strontium subnitride (Sr2N) (R-3m, #166) was studied in GGA-PBEsol, where its D(E) averaged from about 0.2 eV below to about 0.2 eV above EF equals 0.330 states/eV per atom and its Fermi velocity averaged over the Fermi surface equals 4.591 10⁵ m/s.
Within GGA-PBEsol, CoAg (P-6m2) is found to have a D(E) averaged from about 0.2 eV below to about 0.2 eV above EF of 1.175 states/eV per atom, a Fermi velocity averaged over the Fermi surface of 3.026 10⁵ m/s, a spin polarization ratio near the Fermi energy of -74.45 %, a largest atomic spin magnetic moment of 1.806 Bohr magnetons, a Hill shear modulus of 55.20 GPa and a Young's modulus E in the Hill approximation of 148.2 GPa.
The (110) surface plane of Ti2HfCN2 (I4/mmm, #139) (d_slab = 8.8 Å) was studied in RPBE, where its D(E) averaged from about 0.2 eV below to about 0.2 eV above EF equals 0.298 states/eV per atom.
Within rSCAN, the (0001) surface plane of indium (In) (P6_3/mmc, #194) (d_slab = 5.4 Å) is found to have a D(E) averaged from about 0.2 eV below to about 0.2 eV above EF of 0.623 states/eV per atom.